[PBEsol] monoclinic zinc nickel oxide (ZnNiO2) (C2/m) (remark: not the ground state): largest spin moment on one atom = 1.520 μB
[r2SCAN] Ag2Cr3SbO8 (R-3m): largest spin moment on one atom = 2.950 μB
[r2SCAN] ferrous orthosilicate olivine: largest spin moment on one atom = 3.640 μB [lab value: ordered moment = 3.9 μB (olivine, for Fe, Fe II site, neutron diffraction)]
[PBE+U] LiSr2Co3O6 (Fmmm): largest spin moment on one atom = 1.560 μB